First-principles data

We ran HSE06 (relaxed in HSE06) on F-doped amorphous Ga-Zn-O (one F_O, Ga:Zn = 1:1) (at the position of a host O atom formerly bound to Ga (1.88 Å), Ga (1.88 Å) and Ga (1.97 Å)) (remark: a learned potential made the glass; not checked against measurements; one site in one model) and found that its Fermi level, counted upwards from the conduction band minimum, at which the ion takes two electrons and parts into a neutral O vacancy and a distant ion (charge +1) is -0.01 eV.